Calculated properties

Compound  System  Theory  Remark  Result
chlorinated monoclinic HfO2(-111) with 2.3 terminal Cl per nm² and 6.9 bridging Cl per nm²  recoil ejection of O from the surface, momentum imparted along the outward normal to O lying 2.20 Å below the uppermost atom and held to the surface by 3 O-Hf bonds, 1.31 nm² surface cell at 0 K  r²SCAN  -  mean length of its O-Hf bonds to the surface before the kick 2.03 Å; Bader partial charge on the recoil oxygen atom before it is kicked -1.25 e; average QTAIM charge of the Hf atoms directly bonded to it before the impulse 2.57 e
(101) surface of α-cristobalite SiO2 with a single-silanol density of 4.9 nm⁻²  surface O atom (bonded to Si, and to Ga of the adsorbate; accepting an H bond from O; 0.4 Å below the adsorbate-free surface's top heavy atom) beside the adsorbed product of the step O-GaEt2* + O3 → O-GaEt(CH2CH2-OOOH)* (earlier: GaEt3 binds at O-H and loses Et as C2H6), coverage = 0.61/nm2  r2SCAN ΔSCF on r2SCAN+rVV10 geometries  its lab check passed, but had no case like this; the product may have lower forms  O 1s BE (vs. E_vac of the adsorbate-free surface, one-point calibration to experiment) 536.57 eV; oxygen 1s core-electron binding energy shift (ΔCEBE) from the same level in the substrate -1.40 eV; O 1s core-level shift excluding final-state screening, relative to the same line of the substrate -0.84 eV; final-state component of the O 1s CLS (referenced to the substrate line) -0.56 eV
Al diffusion along the (21-31) twin boundary in hcp Ru  -  RPBE  the same calculation in r2SCAN missed its lab check  energy change on segregation from the lowest-energy site in bulk Ru (negative if energetically favourable) -0.56 eV
β-Si3N4(0001) with Cl and NH coverages of 6.0 and 6.0 nm⁻²  etch step (*N)SiCl3 + Cl2(g) → *NCl + SiCl4(g) (Cl2 breaking the last Si-N back bond; once the site has reacted with 2 HCl), 1.50 nm² surface cell  transition-state theory on HSE06-D3(BJ)//r2SCAN+rVV10 with a CCSD(T) cluster correction  r2SCAN+rVV10 missed its lab check on barriers; a lower path may exist; includes the strain of a crowded layer  log10 of the elementary-step rate per free surface site in s⁻¹ from the gas at p = 1 Torr and T = 25 °C -39.0; log10 of the elementary-step rate per free surface site in s⁻¹ from the gas at p = 1 Torr and T = 250 °C -21.3; log10 of the elementary-step rate per free surface site in s⁻¹ from the gas at p = 1 Torr and T = 600 °C -11.7; log10 of the rate constant in s⁻¹ for passage from the adsorbed state through the TS at 25 °C -32.8; log10 of the rate constant in s⁻¹ for passage from the adsorbed state through the TS at 250 °C -13.8
hydroxylated α-Al2O3(0001), with 15.3 bridging OH per nm²  reaction O-H* + Ge2H6 → O-GeH3* + GeH4 (first ligand exchange; GeH3 = germyl), 1.37 nm² cell  transition-state theory on r2SCAN+rVV10  this method missed its lab check on barriers  lg(k/s⁻¹) for passage over the barrier from the adsorbed state at 300 °C -2.9; lg(k/s⁻¹) for passage over the barrier from the adsorbed state at 400 °C -0.7